First-principles data

compound, space group, theory, result
YOBr, "P4/nmm, tetragonal", r²SCAN+D3, net magnetization 0.0 μ_B/atom
Rb4Si2Se3S3, "Cm, monoclinic", r²SCAN+rVV10, mass density 3.28 g cm⁻³; cohesive energy of the solid 3.76 eV/atom
LiMn5Au3, "Amm2, orthorhombic", r2SCAN meta-GGA, max. atomic moment 4.04 Bohr magnetons; J_s 0.00 T; modulus of the electron spin polarization P(E_F) 0.0 %; energy by which FM order is favored over the best competing order -298 meV per magnetic atom
MgGaSe2Br, P3m1, the Wannier-Mott model (on r²SCAN's masses and permittivity), theoretical exciton binding energy included in the optical gap 0.08 eV
Cs4AsI, "I41/amd, tetragonal", r²SCAN+rVV10, mass density 3.66 g cm⁻³; E_compound − E_competing phases 32 meV/atom; cohesive energy of the solid 2.15 eV/atom
CoTaO4, I41md, r²SCAN+U, net magnetization 0.0 μ_B/atom
CsZnAs, P63/mmc, r²SCAN+rVV10, mass density 5.03 g cm⁻³; cohesive energy of the solid 2.41 eV/atom
NaCaY2F9, "P63, hexagonal", r²SCAN0, theoretical band-gap energy 11.6 eV
CdSeO4, Cmcm, HSE06 hybrid DFT, theoretical direct band gap 4.24 eV
Pb3Ti4F18, "R-3, rhombohedral", r2SCAN meta-GGA, V/N 15 Å3/atom
Ta3VOs2Ge3, "Ima2, orthorhombic", r2SCAN meta-GGA, V/N 15 Å3/atom
Zr5Nb7N3, P4/mmm, r2SCAN meta-GGA, mass density 7.78 g cm⁻³; E_compound − E_competing phases 55 meV/atom; cohesive energy of the solid 6.61 eV/atom; density of states at the Fermi level 0.99 per eV per atom